First-principles data

Sc4AsSe4 in I4/m, (110) surface, 6.0 Å film by r2SCAN+rVV10 → work function 3.78 eV
Mg6Cd2Zn4Te9S3 in #6 by PBEsol → volume 29.0 Å³ per atom
MnCr2S4 in #2, neutral Cr vacancy, 28-atom host supercell, chemical potentials taken from the elemental phases by MACE-MPA-0 (machine-learned potential) (remark: doubtful) → formation energy 1.95 eV
Pt2Cu3 in P42/m by r2SCAN+SOC → volume 13.1 Å³ per atom